Crystal, Functional, Remark, Result
Au_1 on Zr(0001), RPBE, the same calculation in r2SCAN+rVV10 missed its lab check on barriers; the program warned about an electronic state; the slab's magnetism may be an artefact, E_a for hopping along the fast-diffusion direction 0.139 eV
single Ag adatom on a MoSe2 monolayer, r²SCAN+rVV10, this method missed its lab check on barriers, E_a for hopping along the fast-diffusion direction 0.077 eV
isolated Pd adatom on clean m-ZrO2(-111), DFT (PBEsol), the same calculation in r2SCAN+rVV10 missed its lab check on barriers, E_a for hopping along the fast-diffusion direction 0.596 eV; activation energy for adatom hopping in the second easiest direction 0.676 eV
H monomer on bare MgO(100), HSE06//r²SCAN+rVV10, the same calculation in r2SCAN+rVV10 missed its lab check on barriers, E_a for hopping along the fast-diffusion direction 0.423 eV